Formula & Space group & Functional & Result \\
\hline
monoclinic Sr3Mg7Au4 & C2/m & DFT-r2SCAN & NN Mg–Au separation 2.76 angstrom; NN Sr–Au separation 3.26 angstrom \\
orthorhombic Ca2PaF11 & Ibam & DFT-r2SCAN & nearest-neighbour spacing d(F–F) 1.70 angstrom; NN Pa–F separation 2.20 angstrom; NN Ca–F separation 2.23 angstrom \\
delta-Ga & - & DFT-r2SCAN & nearest-neighbour spacing d(Ga–Ga) 2.57 angstrom \\
cubic CaAg6O8 & Fm-3m & DFT-r2SCAN & NN Ag–O separation 2.07 angstrom; NN Ca–O separation 2.44 angstrom \\
monoclinic C3H18N9O8Ta & Pc & r²SCAN+rVV10 & NN N–H separation 1.01 angstrom; NN C–N separation 1.33 angstrom; nearest-neighbour spacing d(O–O) 1.49 angstrom; NN Ta–O separation 2.01 angstrom \\
trigonal Mo2Al & P-3m1 & DFT-r2SCAN & nearest-neighbour spacing d(Mo–Mo) 2.64 angstrom; nearest-neighbour spacing d(Al–Al) 2.71 angstrom \\
orthorhombic Zr2PdGa & Amm2 & DFT-r2SCAN & NN Pd–Ga separation 2.67 angstrom; NN Zr–Ga separation 2.82 angstrom \\
CeCo4B4-type ErRh4B4 & - & DFT-r2SCAN & nearest-neighbour spacing d(B–B) 1.80 angstrom; NN Rh–B separation 2.19 angstrom; NN Er–Rh separation 2.93 angstrom \\
monoclinic Ba5RhPd & C2/c & DFT-r2SCAN & NN Ba–Rh separation 2.85 angstrom; NN Ba–Pd separation 3.04 angstrom \\
LiNb3O8 & Cmcm & DFT-r2SCAN & NN Nb–O separation 1.74 angstrom; NN Li–O separation 1.87 angstrom \\
cubic SrSiO3 & Pm-3m & DFT-r2SCAN & NN Si–O separation 1.83 angstrom; NN Sr–O separation 2.59 angstrom \\
tetragonal HfNiPtZn & I-4m2 & DFT-r2SCAN & NN Hf–Ni separation 2.73 angstrom; NN Hf–Pt separation 2.73 angstrom; NN Ni–Zn separation 2.73 angstrom \\
trigonal Ca3Ni2Cu2P4 & P-3m1 & DFT-r2SCAN & NN Ni–P separation 2.17 angstrom; NN Cu–P separation 2.24 angstrom; NN Ca–P separation 2.89 angstrom \\
orthorhombic CuPO3 & Pbcm & r²SCAN+rVV10 & NN P–O separation 1.48 angstrom; NN Cu–O separation 1.83 angstrom \\
MnZn2 & P-62m & DFT-r2SCAN & nearest-neighbour spacing d(Zn–Zn) 2.54 angstrom; NN Mn–Zn separation 2.62 angstrom \\
rhombohedral Mg2Pd2Zn15 & R-3m & DFT-r2SCAN & nearest-neighbour spacing d(Zn–Zn) 2.52 angstrom; NN Pd–Zn separation 2.64 angstrom; NN Mg–Pd separation 2.82 angstrom \\
monoclinic Ba2NpI8 & C2/m & r²SCAN+U & NN Np–I separation 3.00 angstrom; NN Ba–I separation 3.32 angstrom \\
VNi3Pt4 & I4/mmm & DFT-r2SCAN & NN Ni–Pt separation 2.62 angstrom; NN V–Pt separation 2.63 angstrom \\
tetragonal BaPdZnGa2 & I-4m2 & DFT-r2SCAN & NN Pd–Ga separation 2.58 angstrom; NN Zn–Ga separation 2.58 angstrom; NN Ba–Pd separation 3.46 angstrom \\
orthorhombic ErPtGe2 & Immm & DFT-r2SCAN & nearest-neighbour spacing d(Ge–Ge) 2.36 angstrom; NN Pt–Ge separation 2.47 angstrom; NN Er–Ge separation 2.97 angstrom \\
KWTeO6 & P-31c & DFT-r2SCAN & NN W–O separation 1.94 angstrom; NN Te–O separation 2.01 angstrom; NN K–O separation 2.81 angstrom \\
Ba6PN2 & C2/m & r²SCAN+rVV10 & NN Ba–N separation 2.67 angstrom; NN Ba–P separation 3.08 angstrom \\
triclinic SrCuH2F8 & P-1 & DFT-r2SCAN & NN H–F separation 0.98 angstrom; NN Cu–F separation 1.76 angstrom; NN Sr–F separation 2.54 angstrom \\
monoclinic Li3DyEr2Te6 & C2/m & r²SCAN+rVV10 & NN Li–Te separation 3.01 angstrom; NN Er–Te separation 3.04 angstrom; NN Dy–Te separation 3.06 angstrom \\